First-principles data

Within DFT-PBEsol, Ni$_{2}$Cu$_{3}$ in R-3m (+3% strain applied along the [0001] axis) (remark: doubtful) is found to have a maximum site-projected spin moment of 0.000 μB.
Within DFT-PBE, LuRhCo in Imma ((001) plane strained biaxially by +3%) is found to have a net spin moment of 0.48 μ_B/atom.
Within MACE-MPA-0 (machine-learned potential), ZrN in Fm-3m (on the lattice of TiN) is found to have a compression modulus of 677 GPa. As measured, unstrained ZrN (cubic rocksalt, Fm-3m) has a bulk modulus of 249 GPa.
BaPbZr2O6 in Amm2 was studied in GLLB-SC (remark: doubtful), where its harmonic mean of the directional hole effective masses equals 1.874 mₑ.